Computed values

| Crystal | Symmetry | Case | Theory | Remark | Result | experiment |
|---|---|---|---|---|---|---|
| Pd3Te4 | C2/m | - | r2SCAN | - | cell length a 13.21 Å; unit cell dimension b 4.180 Å; lattice parameter c 7.009 Å | - |
| Cu2MgSiSe4 | I-42m | Sn_Si, 1 out of 4 | r2SCAN | - | cell length a 5.705 Å; lattice parameter c 11.02 Å; average of the 4 shortest interatomic distances from the doping site 2.553 Å; relative variation of the volume per atom 2.317 % | - |
| ZnCoZr2 | P4/mmm | Ti_Zr, 1 out of 16 | PBEsol | - | cell length a 3.201 Å; lattice parameter c 6.455 Å; average of the 14 shortest interatomic distances from the doping site 2.893 Å; relative variation of the volume per atom -1.113 % | - |
| Ni2NpGe2 | I4/mmm | - | PBEsol | not the ground state | cell length a 3.985 Å; lattice parameter c 9.794 Å; mass density 10.67 g/cc; average distance from each atom to its closest neighbor 2.480 Å; min. internuclear distance 2.331 Å | c = 9.556 Å (ThCr2Si2 type) |
| zinc aluminum telluride (ZnAl2Te4) | P-42m | In_Al, 1 out of 8 | r2SCAN | - | cell length a 5.979 Å; lattice parameter c 6.113 Å; average of the 4 shortest interatomic distances from the doping site 2.808 Å; relative variation of the volume per atom 1.355 % | - |
| InCoF6 | R-3 | Pb substituting for In, 1 in 4 | r2SCAN | - | cell length a 5.105 Å; lattice parameter c 14.07 Å; average of the 6 shortest interatomic distances from the doping site 2.089 Å; relative variation of the volume per atom 1.298 % | - |
| Al2CuSc3 | P4/mmm | - | r2SCAN | - | cell length a 3.231 Å; lattice parameter c 10.68 Å; mass density 3.759 g/cc; average distance from each atom to its closest neighbor 2.871 Å; min. internuclear distance 2.794 Å | - |
| Pb7Se2Te5 | P-1 | Sn_Pb (site 1 of 4), 1 out of 14 | r2SCAN | - | cell length a 4.539 Å; unit cell dimension b 7.866 Å; lattice parameter c 13.62 Å; average of the 6 shortest interatomic distances from the doping site 3.153 Å; relative variation of the volume per atom -0.541 % | - |